vdW-DF-cx predicts that BaAu2B2 (space group I4/mmm) has a volume of 19 Å³/atom.

GAM predicts that Al2NP (space group P3m1, trigonal) (remark: without LO-TO splitting) has a top zone-centre optical mode of 627 1/cm.

GGA-PBEsol gives Mg3ZnS3Se (space group P3m1) an E_form of -1.2 eV/atom.

HSE predicts that AlPdTi (space group P63/mmc, hexagonal) (-1% biaxial strain in the (0001) plane) has a N(E) within ~0.2 eV of EF of 0.516 states/eV per atom.